DFT results

Experiment gives FeCr2O4 (Fd-3m) a shear modulus of 104.9 GPa (chromite, spinel, single crystal, 298 K), a C11 of 322.5 GPa (chromite, single crystal, 298 K) and a C12 of 144 GPa (chromite, spinel, single crystal, 298 K).
Q: What does AM05 give for chromite (FeCr2O4)?
A: The isotropic shear modulus is 59.4 GPa, the isotropic Young's modulus is 161 GPa, the isotropic Poisson's ratio is 0.358, the elastic constant C11 is 257 GPa, the elastic constant C12 is 156 GPa and the elastic constant C13 is 156 GPa.

Q: What does BEEF-vdW give for Al2W3O12 (Pbcn)?
A: The isotropic shear modulus is 38.9 GPa, the isotropic Young's modulus is 95.5 GPa, the isotropic Poisson's ratio is 0.229, the elastic constant C11 is 86.8 GPa, the elastic constant C12 is 23.2 GPa and the elastic constant C13 is 23.7 GPa.